Within HSE12s, SnCSi (Imm2, No. 44) is found to have a theoretical band gap of 0.00 eV.